{"formula": "TiSr₂O₃F₂(100) slab", "sg": "No. 129", "case": "3.8 Å film", "xc": "PBEsol", "electron affinity χ [eV]": 2.2}
{"formula": "AuK₅Cl₄(010) slab", "sg": "No. 12", "case": "4.4 Å film", "xc": "optPBE-vdW", "electron affinity χ [eV]": 2.0}
{"formula": "Sn2TeS6", "sg": "P-31m", "case": "sheet, 4 layers", "xc": "LDA", "electron affinity χ [eV]": 5.1}
{"formula": "Ag₂TeI₆", "case": "2D sheet", "xc": "r2SCAN", "electron affinity χ [eV]": 4.4}
{"formula": "double perovskite CaHe₂ZrF₆(110) slab", "case": "6.0 Å film", "xc": "HSE12", "electron affinity χ [eV]": 1.7}
{"formula": "NiGeO₃(0001) slab", "sg": "No. 148", "case": "13.6 Å film", "xc": "HSE06", "electron affinity χ [eV]": 2.2}
{"formula": "Ca5As4P4", "sg": "C2/m", "case": "(010) surface, 18.1 Å film", "xc": "LDA", "electron affinity χ [eV]": 2.8}
{"formula": "LuSF(112̄0) slab", "sg": "No. 166", "case": "5.8 Å film", "xc": "r2SCAN", "electron affinity χ [eV]": 2.6}
{"formula": "Sc2S3", "sg": "Fddd", "case": "(001) surface, 21.8 Å film", "xc": "r2SCAN+D3(BJ)", "electron affinity χ [eV]": 4.2}
{"formula": "Ge₂Si(001) slab", "sg": "No. 5", "case": "12.1 Å film, hydrogen-capped", "xc": "PBEsol", "electron affinity χ [eV]": 3.8}
{"formula": "RuSeTe(010) slab", "sg": "No. 14", "case": "12.3 Å film", "xc": "optB86b-vdW", "electron affinity χ [eV]": 4.6}
{"formula": "CsFeGaF6", "sg": "P312", "case": "(11-20) surface, 5.4 Å film", "xc": "HSE06", "electron affinity χ [eV]": 1.6}